Q: What does HSE06 give for AgS4ScTi (Imma)?
A: The electronic permittivity is 8.92, the refractive index is 2.99, the birefringence is 0.205, the reflectance below the gap is 0.248 and the electronic polarisability is 25.0 Å³ per formula unit.